Calculations on Cr substituting for Hf in HfSe3 in P21/m (1 in 8) with PBEsol+DMFT yield a largest lasting moment of a d shell in the paramagnet of 2.589 μB and a largest instantaneous moment of a d shell of 2.964 μB.
Calculations on Mn substituting for Os (site 2 of 2) in OsSi2 in Cmce (1 in 8) with PBEsol+DMFT yield a largest lasting moment of a d shell in the paramagnet of 1.227 μB and a largest instantaneous moment of a d shell of 2.046 μB.
With PBEsol+DMFT, we obtain for a 2D slab of AgCoCl₃ in Cmc2₁, No. 36 (thickness of 2 layers) (remark: not the ground state) a largest lasting moment of a d shell in the paramagnet of 2.889 μB and a largest instantaneous moment of a d shell of 2.909 μB.
With PBEsol+DMFT, we obtain for the (100) surface of TmFe2Si2 in I4/mmm (3.9 Å film) a largest lasting moment of a d shell in the paramagnet of 1.137 μB, a largest instantaneous moment of a d shell of 2.004 μB and a mass enhancement of the quasiparticles of 2.603.
With PBEsol+DMFT, we obtain for RuIrO4 in I41md a largest lasting moment of a d shell in the paramagnet of 0.351 μB, a largest instantaneous moment of a d shell of 1.497 μB and a mass enhancement of the quasiparticles of 1.260.
Calculations on a neutral O vacancy defect (VO) (next to 2 Ti) in SrMg₂Ti₂O₇ in Imm2, No. 44 (cell size N_atoms = 24) with PBEsol+DMFT yield a largest lasting moment of a d shell in the paramagnet of 0.100 μB and a largest instantaneous moment of a d shell of 1.251 μB.
With PBEsol+DMFT, we obtain for ScFeAl₅ in P4/mmm, No. 123 a largest lasting moment of a d shell in the paramagnet of 0.259 μB and a largest instantaneous moment of a d shell of 1.655 μB.
With PBEsol+DMFT, we obtain for the neutral H interstitial (Hᵢ) in ZnBi₂MnO₆ in R3, No. 146 (cell size N_atoms = 30) a largest lasting moment of a d shell in the paramagnet of 3.863 μB and a largest instantaneous moment of a d shell of 3.950 μB.